First-principles data

Crystal & System & Theory & Remark & Minimum adsorbate–surface Al–Ni distance [Å] & Shortest bond from adsorbate Al to surface Al [Å] & Al–N bond distance in the adsorbate [Å] & C–N bond distance in the adsorbate [Å] \\
\hline
Al(N(CH3)2) adsorbed on Al/Ni-terminated NiAl(110) precovered with 6.4 O per nm² & 0.94 nm² cell & rev-vdW-DF2 & the search may have missed a lower arrangement of the layer & 2.54 & 2.67 & 1.77 & 1.45 \\